Computed values

According to r²SCANh, of the electrons alone, at long wavelengths, aluminum perrhenate (AlRe3O12) in R3, #146 has an optical birefringence of 0.018 and a n of 1.598.
At the r²SCAN, of the electrons alone, at long wavelengths level, sodium tetraborate (Na2B4O7) in I4_1cd, #110 shows an optical birefringence of 0.054 and a n of 1.553. As measured, Na2B4O7 (amorphous) has a refractive index of 1.5147 (at 589 nm, fused borax glass).